{"compound": "SrPbZr3O8", "space_group": "Cm", "method": "r²SCAN", "formation energy from the elements [eV/atom]": -3.2}